α-cristobalite SiO2(101) with 4.9 single silanols per nm², adsorbed product of the step O-Hf(MeCp)2(OMe)* + O3 → O-Hf(MeCp)(OMe)(MeCpO3)* (earlier: Hf(MeCp)2Me(OMe) binds at O-H and loses Me as CH4), coverage 0.61 per nm² by r²SCAN on r²SCAN+rVV10 geometries (remark: the product may have lower forms) => adsorbate-induced vacuum level shift relative to the adsorbate-free surface -0.63 eV
hydroxylated alpha-phase Al2O3 (0001) with 15.3 × 10¹⁴ bridging OH groups per cm², adsorbed product of the step O-MoCl4* + H2O → O-MoCl3(OH)* + HCl (earlier: MoCl5 binds at O-H and loses Cl as HCl), coverage 0.73 per nm² by r²SCAN on r²SCAN+rVV10 geometries (remark: the product may have lower forms) => adsorbate-induced vacuum level shift relative to the adsorbate-free surface 1.42 eV